Computed values

According to PBEsol on r2SCAN+rVV10 geometries, a T-phase (P42/nmc) Hf0.5Zr0.5O2 (001) film with 6 layers of metal ions and vacuum on both sides (hkl relative to a 3.6 Å × 3.6 Å × 5.2 Å cell, alternating Hf and Zr cation planes, each surface covered with 4 H2O per 26 Å² cell) (remark: the same calculation in r2SCAN+rVV10 missed its lab check; the bare film is only metastable; it may have no barrier to the lower form; only metastable) has an energy change from the bare film (per H2O taken up, negative if favorable) of -0.954 eV.
According to one-shot HSE06 on r2SCAN+rVV10 orbitals and geometries, a free-standing (10-10) La2O3 slab (hexagonal, P-3m1) comprising 4 cation layers (indexed with a = 3.9 Å, b = 3.9 Å, c = 6.1 Å, (2×1) slab, each surface with 5 adsorbed H2O per 48 Å²) (remark: the same calculation in r2SCAN+rVV10 missed its lab check; the bare film is only metastable) has an energy change from the bare film (per H2O taken up, negative if favorable) of -1.325 eV.
At the r2SCAN on r2SCAN+rVV10 geometries level, a free-standing (101) film of 8 cation layers cut from polar orthorhombic (Pca21) HfO2 (polar axis c, with 1 NH3 taken up on each face per 36 Å² cell) (remark: not checked against measurements; includes the effect of the field from its faces' net charge; the bare film is only metastable; it may have no barrier to the lower form; only metastable) shows an energy change from the bare film (per NH3 taken up, negative if favorable) of -1.756 eV.
At the LDA on r2SCAN+rVV10 geometries level, a c-ZrO2 (100) slab in vacuum (Fm-3m, 6 cation layers) (double-sided H2O adsorption, 1 per side per 26 Å² cell) (remark: the same calculation in r2SCAN+rVV10 missed its lab check; the film left that phase as it relaxed, and what it became depends on the search; the bare film was held to its symmetry) shows an energy change from the bare film (per H2O taken up, negative if favorable) of -3.814 eV.